DFT results

Re₄Sr₇O₁₉ (C2/m) / r²SCAN / nearest neighbours (Re–O) 1.81 Å / nearest neighbours (Sr–O) 2.50 Å
AuNi₇ (Fm-3m) / r²SCAN / nearest neighbours (Ni–Au) 2.53 Å / nearest neighbours (Ni–Ni) 2.53 Å
La₅CO₄ (Immm) / r²SCAN / nearest neighbours (La–O) 2.54 Å / nearest neighbours (La–C) 2.61 Å
In₂Pt₃ (P6₃/mmc) / r²SCAN / nearest neighbours (Pt–In) 2.73 Å
AmFe₂CaO₆ (P2₁) / r2SCAN+U / nearest neighbours (Fe–O) 1.95 Å / nearest neighbours (Am–O) 2.20 Å / nearest neighbours (Ca–O) 2.31 Å
Zn₁₄AgSc (Amm2) / r²SCAN / nearest neighbours (Zn–Zn) 2.53 Å / nearest neighbours (Ag–Zn) 2.70 Å / nearest neighbours (Sc–Zn) 2.75 Å
C₁₂H₂₂B₁₂Cl₁₂N₄ (P-1) / r2SCAN+rVV10 / nearest neighbours (C–H) 1.08 Å / nearest neighbours (C–N) 1.33 Å / nearest neighbours (B–B) 1.77 Å / nearest neighbours (B–Cl) 1.79 Å
Al₆CuBa (P4/mmm) / r²SCAN / nearest neighbours (Cu–Al) 2.58 Å / nearest neighbours (Al–Al) 2.66 Å / nearest neighbours (Ba–Al) 3.39 Å
ordered YCuSn₀.₅Ge₀.₅ (P3m1) / r²SCAN / nearest neighbours (Cu–Ge) 2.59 Å / nearest neighbours (Cu–Sn) 2.61 Å / nearest neighbours (Y–Cu) 2.89 Å
Mg4ZrTa3N8 (R-3m) / r²SCAN / nearest neighbours (Ta–N) 2.16 Å / nearest neighbours (Mg–N) 2.19 Å / nearest neighbours (Zr–N) 2.21 Å
DyCsTe₄ (P4/nbm) / r2SCAN+rVV10 / nearest neighbours (Te–Te) 2.80 Å / nearest neighbours (Dy–Te) 3.19 Å / nearest neighbours (Cs–Te) 3.90 Å
Al₃Pt₄Mn (R-3m) / r²SCAN / nearest neighbours (Pt–Al) 2.49 Å / nearest neighbours (Mn–Pt) 2.74 Å
In₂AuCuTe₄ (I-42m) / r2SCAN+rVV10 / nearest neighbours (Cu–Te) 2.56 Å / nearest neighbours (Au–Te) 2.73 Å / nearest neighbours (In–Te) 2.82 Å
FeLi₂O₂ (C2/m) / r2SCAN+U / nearest neighbours (Li–O) 1.92 Å / nearest neighbours (Fe–O) 2.02 Å
Zn₂Pt₂Mg₃ (C2/m) / r²SCAN / nearest neighbours (Pt–Zn) 2.65 Å / nearest neighbours (Mg–Zn) 2.72 Å / nearest neighbours (Mg–Mg) 2.73 Å
InZrPt₂ (Pmmn) / r²SCAN / nearest neighbours (Pt–In) 2.83 Å / nearest neighbours (Pt–Zr) 2.86 Å
V₃Ta₂Ge (P6₃/mmc) / r²SCAN / nearest neighbours (V–V) 2.39 Å / nearest neighbours (V–Ge) 2.57 Å / nearest neighbours (Ta–Ge) 2.91 Å
Ag₈TeCl₆ (R-3) / r²SCAN / nearest neighbours (Ag–Cl) 2.61 Å / nearest neighbours (Ag–Te) 2.84 Å
Sn₂Ir₂Ca (P4/nmm) / r²SCAN / nearest neighbours (Ir–Sn) 2.60 Å / nearest neighbours (Ca–Sn) 3.34 Å
Ho2Au (Pnma) / r²SCAN / nearest neighbours (Ho–Au) 2.86 Å
In₂Pd₂Ba (I4/mmm) / r²SCAN / nearest neighbours (Pd–In) 2.71 Å / nearest neighbours (Ba–Pd) 3.50 Å
Zn₁₇Sc₂ (R-3m) / r²SCAN / nearest neighbours (Zn–Zn) 2.47 Å / nearest neighbours (Sc–Zn) 2.98 Å
Zn₃Au₆Sr (P2₁/c) / r²SCAN / nearest neighbours (Au–Zn) 2.56 Å / nearest neighbours (Sr–Au) 3.16 Å
Tl3Er2YSe6 (C2/m) / r2SCAN+rVV10 / nearest neighbours (Er–Se) 2.84 Å / nearest neighbours (Y–Se) 2.86 Å / nearest neighbours (Tl–Se) 3.27 Å
WMo8 (I4/mmm) / r²SCAN / nearest neighbours (Mo–Mo) 2.73 Å / nearest neighbours (W–Mo) 2.73 Å
GdPaO4 (R-3m) / r²SCAN / nearest neighbours (Pa–O) 2.17 Å / nearest neighbours (Gd–O) 2.41 Å
Bi₂InNa₃ (P2₁/c) / r2SCAN+rVV10 / nearest neighbours (In–Bi) 2.95 Å / nearest neighbours (Na–Bi) 3.08 Å
Zn₈Ba₃ (Immm) / r²SCAN / nearest neighbours (Zn–Zn) 2.60 Å / nearest neighbours (Ba–Zn) 3.46 Å
Fe₁₉Th₅P₁₂ (C2/m) / r²SCAN / nearest neighbours (Fe–P) 2.25 Å / nearest neighbours (Th–P) 2.91 Å
Fe₃Sc₂Si₅ (Ibam) / r²SCAN / nearest neighbours (Fe–Si) 2.21 Å / nearest neighbours (Sc–Si) 2.75 Å
PuCrAgO₆ (P-31c) / r2SCAN+U / nearest neighbours (Cr–O) 1.94 Å / nearest neighbours (Pu–O) 2.02 Å / nearest neighbours (Ag–O) 2.31 Å
C7H11ClN2O2S (P-1) / r2SCAN+rVV10 / nearest neighbours (H–N) 1.07 Å / nearest neighbours (C–H) 1.08 Å / nearest neighbours (C–N) 1.32 Å / nearest neighbours (C–O) 1.32 Å / nearest neighbours (C–S) 1.73 Å / nearest neighbours (H–Cl) 1.90 Å